We ran r2SCAN+rVV10 on phenol adsorbed on bare Si(100), with buckled dimers (p(2×2)) (adsorbed as the whole molecule, 0.85 per square nanometre) and found that its E_vac(after adsorption) − E_vac(before adsorption) is -0.83 eV.
When a Cl atom (bonded to Si, and to Zr of the surface; accepting an H bond from O) of intact adsorbed SiH2Cl2 on hydroxylated monoclinic ZrO2(-111) surface (4.5 bridging OH/nm²) (adsorbed at an areal density of 0.75/nm²) is calculated with r2SCAN ΔSCF on r2SCAN+rVV10 geometries (remark: not checked against measurements; at best metastable, as a reacted form is lower; a bond of the surface opens), the Cl 2p3/2 XPS chemical shift referenced to the Cl atom bonded to Si in the free SiH2Cl2 molecule is -3.35 eV, the Cl 2p3/2 CLS in the initial-state approximation, relative to Cl bonded to Si in isolated SiH2Cl2 molecules is -1.51 eV and the final-state contribution to the Cl 2p3/2 core-level shift relative to Cl bonded to Si in gas-phase SiH2Cl2 is -1.84 eV.